[PBE] TiTa2Os5 (space group P4/mmm, tetragonal): average volume per atom = 15.4 A^3/atom
[r2SCAN] Hf3Zr2RuSn3 (space group P63/mcm, hexagonal): average volume per atom = 21.2 A^3/atom